Simulation summary

r²SCAN run on MgCoGe (P4/nmm) finished: average volume per atom = 15.2 Å³/atom